Simulation summary

compound; symmetry; system; method; remark; result
NiBaGe; -; (001)-cut slab, ≈8-Å-thick layer with the outermost Ge substituted by Ga, indices in the ordered crystal's lattice basis; PBEsol; -; DOS within ~0.2 eV of EF 0.945 states/eV per atom
La2IrIn8; Cmmm; Zr substituting for La, 1 in 6; optB88-vdW; -; DOS within ~0.4 eV of EF 0.409 states/eV per atom
InBa3Se4Cl; I4/mcm, no. 140; neutral Ba vacancy (V_Ba) (9-fold site), 36-atom host supercell; N12; doubtful: the moment doesn't fit the electron count, so bands are partly filled on this k-mesh; "total spin moment per cell 1.357 Bohr magnetons; highest spin moment of any atom 0.090 Bohr magnetons"
Pd8Nb; I4/mmm, no. 139; -; PBEsol; -; mean atomic volume 14.7 Å³ per atom
(101)-oriented CuAu2Sc3 surface; P4/mmm, no. 123; 9.4-Å-thick slab; r2SCAN+SOC; doubtful: it includes the strain energy of another functional's geometry; surface energy per unit area 1.63 J m⁻²
Sr3Fe2SnO9; P-3; neutral Sr vacancy (site 1 of 2), 45-atom cell; r2SCAN; -; "average outward displacement of the defect's nearest neighbors 0.100 angstrom; largest displacement magnitude among host-lattice atoms 0.131 angstrom"
In3RhIr2Ti3; P-62m, no. 189; -; r2SCAN; -; "D_calc 10.66 g/cm³; average distance from each atom to its closest neighbor 2.714 angstrom; length of lattice vector a 7.575 angstrom; cell length c 3.058 angstrom; average distance d_avg from Ti to the 13 nearest atoms 2.944 angstrom"
SnGeSSe; P2_1/m, no. 11; isolated sheet, 2 layers thick; rev-vdW-DF2; -; ionization energy 4.88 eV